## a-HfO2 (6.7 F/nm²), surface Hf atom (bonded to 3 O and 3 F, and to O of the adsorbate; 2.6 Å below the adsorbate-free surface's top heavy atom) beside intact adsorbed HCOOH, at a coverage of 0.84/nm²
r2SCAN ΔSCF on r2SCAN+rVV10 geometries results
remark: its lab check passed, but had no case like this; one small patch, and a learned potential made the glass; the surface is metastable, as it has a lower form; its calibration, in a metal, may not carry over; at best metastable, as a reacted form is lower; a bond of the surface opens; less sure for a transition metal in a compound
Hf 4f7/2 core-level binding energy (CLBE, from the surface's pre-adsorption vacuum level, aligned to one measured peak): 22.53 eV